Computed values

Compound  Case  Functional  Remark  Precursor-state adsorption energy before reaction (negative = bound) [eV]  Energy of reaction between isolated reactants and isolated products [eV]  Reaction energy for the lowest-energy site found, between separated reactants and separated products [eV]  Reaction energy excluding product desorption (separated reactants to adsorbed products) [eV]  Energy cost of desorbing the gaseous product from the surface [eV]
hydroxylated (101) surface of α-cristobalite SiO2, 4.9 OH nm⁻², all single silanols  reaction O-Ge(OEt)3* + Sb(SiMe3)3 → O-Ge(OEt)2(Sb(SiMe3)2)* + SiMe3(OEt) (ligand swap with a co-reactant; following O-H* + Ge(OEt)4 → O-Ge(OEt)3* + EtOH; the grafted Ge is bonded to one O of the surface), periodic surface cell, 1.63 nm²  ωB97M-V//r2SCAN+rVV10  not checked against measurements  -0.86  -1.09  -1.38  -1.99  0.90